Simulation summary

Within r2SCAN with HSE06 band edges, a hydrogen vacancy (V_H) in monoclinic KB21H18 (C2) (site 4c at 0.24 0.78 0.23) is found to have an ε(+/0) − E_v of 2.92 eV, an E_c − ε(+/0) of 2.50 eV, an ε(0/-) − E_v of 4.06 eV and an E_c − ε(0/-) of 1.37 eV.

Within r2SCAN+rVV10 with HSE06 band edges, an oxygen vacancy (V_O) in alpha-Bi2O2(SeO3) (site 4a at 0 0 0.25) (remark: further charges may be stable) is found to have an ε(2+/0) − E_v of 2.68 eV and an E_c − ε(2+/0) of 1.38 eV.

Within DD-RSH-CAM, O vacancy in SrBiO2Br (Cmcm) (remark: further charges may be stable) is found to have an ε(2+/0) − E_v of 2.76 eV, an E_c − ε(2+/0) of 2.51 eV, an ε(0/-) − E_v of 4.51 eV, an E_c − ε(0/-) of 0.76 eV, an ε(-/2-) − E_v of 4.91 eV and an E_c − ε(-/2-) of 0.36 eV.

Within HSE06, a substitutional carbon dopant next to a germanium vacancy (C_Ge–V_Ge) in Ge (remark: at or just beyond a band edge in HSE06) is found to have an ε(3-/4-) − E_v of 0.76 eV and an E_c − ε(3-/4-) of -0.01 eV.

F vacancy in Na5Hf2F13 (C2/m) (site 8j at 0.13 0.27 0.93) was studied in r2SCAN with HSE06 band edges (remark: further charges may be stable), where its ε(+/0) − E_v equals 7.35 eV, its E_c − ε(+/0) equals 1.68 eV, its ε(0/-) − E_v equals 8.39 eV and its E_c − ε(0/-) equals 0.63 eV.

Titanium substituting for tantalum (Ti_Ta) in orthorhombic ScTaO4 (Pnc2) was studied in r2SCAN with HSE06 band edges, where its ε(-/2-) − E_v equals 4.69 eV and its E_c − ε(-/2-) equals 0.55 eV.

Within r2SCAN with HSE06 band edges, V on Li's site in Cs3LiTi7O16 (P1) (remark: further charges may be stable) is found to have an ε(4+/3+) − E_v of 2.12 eV, an E_c − ε(4+/3+) of 2.44 eV, an ε(3+/2+) − E_v of 2.58 eV, an E_c − ε(3+/2+) of 1.98 eV, an ε(2+/+) − E_v of 3.67 eV and an E_c − ε(2+/+) of 0.88 eV.

Within HSE06, sulfur substituting for oxygen (S_O) in orthorhombic RbMoO3(IO3) (Pna2_1) (site 4a at 0.22 0.39 0.68) (remark: further charges may be stable) is found to have an ε(4+/0) − E_v of 1.96 eV and an E_c − ε(4+/0) of 1.79 eV.